With SevenNet-l3i5 (machine-learned potential), we obtain for B2 TiRu (Pm-3m) (+3% axial strain along [001] at fixed cross-section) (remark: without LO-TO splitting) a highest-frequency Γ mode without LO–TO splitting of 131 1/cm.
With AM05, we obtain for HfTa2Nb2Si5 (R3m) a calculated band gap of 0.00 eV.